{"compound": "rhombohedral MgTiN2", "space_group": "R-3m", "method": "HSE06 hybrid DFT", "calculated band gap [eV]": 1.28}